Computed values

AMSET (on r²SCAN's bands) predicts that ordered ZnTe0.8S0.2 (space group P3m1) has an electron mobility (μe) of the cell's absorber of 143.7 cm² V⁻¹ s⁻¹ and a hole mobility μp in the solar cell of 128.7 cm² V⁻¹ s⁻¹. AMSET (on r²SCAN's bands) predicts that Ca2PbSnTe4 (space group R-3m) (light: sun, lifetime: 1, gap: HSE06, bands: semilocal) has an electron mobility (μe) of the cell's absorber of 34.3 cm² V⁻¹ s⁻¹ and a hole mobility μp in the solar cell of 54.7 cm² V⁻¹ s⁻¹. AMSET (on r²SCAN's bands) gives BaP2Si (space group I-42d) (light: 638, lifetime: 1, gap: HSE06, bands: semilocal) an electron mobility (μe) of the cell's absorber of 57.4 cm² V⁻¹ s⁻¹ and a hole mobility μp in the solar cell of 39.3 cm² V⁻¹ s⁻¹. AMSET (on r²SCAN's bands) predicts that Ag2S3Si (space group P2_1/c) has an electron mobility (μe) of the cell's absorber of 59.7 cm² V⁻¹ s⁻¹ and a hole mobility μp in the solar cell of 2.8 cm² V⁻¹ s⁻¹. AMSET (on r²SCAN's bands) gives IrLaO3 (space group Pnma) an electron mobility (μe) of the cell's absorber of 4.2 cm² V⁻¹ s⁻¹ and a hole mobility μp in the solar cell of 4.7 cm² V⁻¹ s⁻¹. AMSET (on r²SCAN's bands) predicts that Cu3Ga3Se2Te4 (space group C2) has an electron mobility (μe) of the cell's absorber of 2646.2 cm² V⁻¹ s⁻¹ and a hole mobility μp in the solar cell of 186.1 cm² V⁻¹ s⁻¹. AMSET (on r²SCAN's bands) gives SbSe2 (space group C2/m) an electron mobility (μe) of the cell's absorber of 63.8 cm² V⁻¹ s⁻¹ and a hole mobility μp in the solar cell of 86.0 cm² V⁻¹ s⁻¹. AMSET (on r²SCAN's bands) gives HgO3Te (space group P-1) an electron mobility (μe) of the cell's absorber of 7.9 cm² V⁻¹ s⁻¹ and a hole mobility μp in the solar cell of 3.5 cm² V⁻¹ s⁻¹. AMSET (on r²SCAN's bands) predicts that Br2Se2Th (space group P-1) has an electron mobility (μe) of the cell's absorber of 2.2 cm² V⁻¹ s⁻¹ and a hole mobility μp in the solar cell of 0.9 cm² V⁻¹ s⁻¹.